1. CaO [P63/mmc]: DFT-r2SCAN CBM effective mass 0.45 mₑ [lab value: CaO (phase not stated): electron mass 0.68 m_e (700 to 800 K, polaron, Hall mobility)]